Calculated properties

Crystal & Space group & Method & Electron effective mass m* [m0] \\
\hline
orthorhombic Na$_2$GeBr$_2$Cl$_2$ & Cmmm & HISS & 0.53 \\
tetragonal BeMgGe$_2$As$_4$ & I$\bar{4}$ & r2SCAN & 0.21 \\